dehydrated a-SiO2 surface carrying free OH groups (1.4 per nm²) alongside strained, exposed Si atoms, Ta atom (bonded to 5 N, and to O of the surface) of intact adsorbed Ta(NMe2)5, coverage 0.69 per nm²
functional: HSE06 ΔSCF on r2SCAN+rVV10 geometries
remark: its lab check passed, but had no case like this; one small patch, and a learned potential made the glass; the surface is metastable, as it has a lower form; its calibration, in a metal, may not carry over; at best metastable, as a reacted form is lower; less sure for a transition metal in a compound
core-level Ta 4f7/2 binding energy (from the vacuum level of the adsorbate-free surface, calibrated to one measured line): 31.37 eV

monoclinic HfO2(-111) ALD starting surface with 2.3 terminal hydroxyls and 2.3 bridging hydroxyls (OH) per nm², reaction O-H* + Sb(OEt)3 → O-Sb(OEt)2* + EtOH (first ligand exchange), 1.31 nm² cell
functional: transition-state theory on ωB97M-V//r2SCAN+rVV10
remark: r2SCAN+rVV10 missed its lab check on barriers; crowded by its periodic images; other bonds change too; the products lie above the transition state; the saddle may be that of another motion
log10 of the rate constant of crossing the barrier in s⁻¹ (from the adsorbed state, 100 °C): 7.0
log10 of the rate constant of crossing the barrier in s⁻¹ (from the adsorbed state, 200 °C): 8.4
log10 of the rate constant of crossing the barrier in s⁻¹ (from the adsorbed state, 300 °C): 9.3
log10 of the rate constant of crossing the barrier in s⁻¹ (from the adsorbed state, 400 °C): 10.0